{"compound": "MnFeCoNi5", "space_group": "Pmm2", "system": "+0.5% biaxial strain in the (001) plane", "method": "MACE-MPA-0 (machine-learned potential)", "ΔE vs. the undeformed cell [meV per atom]": 0.425, "mean biaxial stress (tension positive) [GPa]": 1.192}
{"compound": "Si2GeO6", "space_group": "C2", "system": "+0.75% uniaxial strain along [100]", "method": "PET-OMAD-S (machine-learned potential)", "ΔE vs. the undeformed cell [meV per atom]": 0.131, "σ (uniaxial, tension positive) [GPa]": 0.433}
{"compound": "Al5P4As", "space_group": "I-4", "system": "-1.2% uniaxial strain along [001]", "method": "GFN1-xTB (tight binding)", "ΔE vs. the undeformed cell [meV per atom]": 0.619, "σ (uniaxial, tension positive) [GPa]": -0.760}
{"compound": "Ti4CN3", "space_group": "R-3m", "system": "-1.5% biaxial strain in the (0001) plane", "method": "GFN1-xTB (tight binding)", "ΔE vs. the undeformed cell [meV per atom]": 5.424, "mean biaxial stress (tension positive) [GPa]": -6.698}
{"compound": "γ-magnesium hydride", "system": "+2% biaxial strain in the (001) plane", "method": "SevenNet-l3i5 (machine-learned potential)", "ΔE vs. the undeformed cell [meV per atom]": 2.083, "mean biaxial stress (tension positive) [GPa]": 1.621}
{"compound": "tetragonal BaTiO3", "space_group": "P4mm", "system": "+1% uniaxial strain along [100], other dimensions held", "method": "DFT (PBE)", "ΔE vs. the undeformed cell [meV per atom]": 0.966, "σ (uniaxial, tension positive) [GPa]": 2.460}
{"compound": "CaPbF4", "space_group": "R-3m", "system": "-2% biaxial strain in the (0001) plane", "method": "DFT (PBEsol)", "ΔE vs. the undeformed cell [meV per atom]": 4.774, "mean biaxial stress (tension positive) [GPa]": -2.227}
{"compound": "VW2", "space_group": "Fmmm", "system": "-1.6% biaxial strain in the (001) plane", "method": "MACE-MPA-0 (machine-learned potential)", "ΔE vs. the undeformed cell [meV per atom]": 13.01, "mean biaxial stress (tension positive) [GPa]": -8.680}
{"compound": "YSc2N3", "space_group": "Immm", "system": "+1% uniaxial strain along [100]", "method": "SevenNet-l3i5 (machine-learned potential)", "ΔE vs. the undeformed cell [meV per atom]": 1.184, "σ (uniaxial, tension positive) [GPa]": 2.978}
{"compound": "CaFeSi2O6", "space_group": "C2/c", "system": "-2.25% uniaxial strain along [001], other dimensions held", "method": "PET-OMat-S (machine-learned potential)", "ΔE vs. the undeformed cell [meV per atom]": 3.591, "σ (uniaxial, tension positive) [GPa]": -4.399}
{"compound": "double perovskite Ca2TiSiO6", "system": "+4.5% biaxial strain in the (001) plane, other dimensions held", "method": "r²SCAN+D3(BJ)", "ΔE vs. the undeformed cell [meV per atom]": 58.61, "mean biaxial stress (tension positive) [GPa]": 18.42}
{"compound": "Al3GaO6", "space_group": "R3", "system": "-1% biaxial strain in the (0001) plane", "method": "PET-OMat-S (machine-learned potential)", "ΔE vs. the undeformed cell [meV per atom]": 3.005, "mean biaxial stress (tension positive) [GPa]": -5.359}
{"compound": "Sr2TiRuO6", "space_group": "I4/m", "system": "-3% biaxial strain in the (110) plane, other dimensions held", "method": "SevenNet-0 (machine-learned potential)", "ΔE vs. the undeformed cell [meV per atom]": 28.60, "mean biaxial stress (tension positive) [GPa]": -13.48}
{"compound": "reidite (zirconium silicate)", "space_group": "I41/a", "system": "-1% biaxial strain in the (001) plane", "method": "DFT (PBE)", "ΔE vs. the undeformed cell [meV per atom]": 3.123, "mean biaxial stress (tension positive) [GPa]": -4.733}
{"compound": "LuScTa2O8", "space_group": "P2", "system": "+1.6% biaxial strain in the (001) plane", "method": "DFT (PBE)", "remark": "doubtful", "ΔE vs. the undeformed cell [meV per atom]": 4.973}
{"compound": "GeBiInTe4", "system": "sheet, -1% biaxial strain in its plane", "method": "DFT (PBE)", "ΔE vs. the undeformed cell [meV per atom]": 1.620, "mean normal membrane stress (tension positive) [N/m]": -1.041}
{"compound": "lanthanum lutetium oxide", "space_group": "P3m1", "system": "+1% uniaxial strain along [0001]", "method": "DFT (PBEsol)", "ΔE vs. the undeformed cell [meV per atom]": 0.406, "σ (uniaxial, tension positive) [GPa]": 1.121}
{"compound": "CuGe3Te4", "space_group": "Cmmm", "system": "+1.6% uniaxial strain along [001], other dimensions held", "method": "CHGNet 0.3.0 (machine-learned potential)", "ΔE vs. the undeformed cell [meV per atom]": 1.137, "σ (uniaxial, tension positive) [GPa]": 0.798}
{"compound": "Ga7P4As3", "space_group": "R3", "system": "+0.5% biaxial strain in the (0001) plane", "method": "PET-MAD-S 1.6 (machine-learned potential)", "ΔE vs. the undeformed cell [meV per atom]": 0.585, "mean biaxial stress (tension positive) [GPa]": 0.842}
{"compound": "NaLiCo2O4", "space_group": "Pmm2", "system": "-2.4% uniaxial strain along [001], other dimensions held", "method": "PET-OMAD-S (machine-learned potential)", "ΔE vs. the undeformed cell [meV per atom]": 1.492, "σ (uniaxial, tension positive) [GPa]": -1.974}
{"compound": "beta-tellurium trioxide", "system": "+3.38% shear strain between [0001] and [11-20]", "method": "MACE-MPA-0+D3(BJ) (machine-learned potential)", "ΔE vs. the undeformed cell [meV per atom]": 6.128, "shear stress [GPa]": 4.909}
{"compound": "AlMoCo6", "space_group": "P-6m2", "system": "+1.6% biaxial strain in the (11-20) plane, other dimensions held", "method": "SevenNet-l3i5 (machine-learned potential)", "ΔE vs. the undeformed cell [meV per atom]": 8.116, "mean biaxial stress (tension positive) [GPa]": 6.830}
{"compound": "RuRh", "space_group": "C2", "system": "+1% biaxial strain in the (010) plane", "method": "r2SCAN meta-GGA", "remark": "doubtful", "ΔE vs. the undeformed cell [meV per atom]": 4.986}
{"compound": "V2CN", "space_group": "P-3m1", "system": "+2% uniaxial strain along [0001], other dimensions held", "method": "CHGNet 0.3.0 (machine-learned potential)", "ΔE vs. the undeformed cell [meV per atom]": 5.095, "σ (uniaxial, tension positive) [GPa]": 8.428}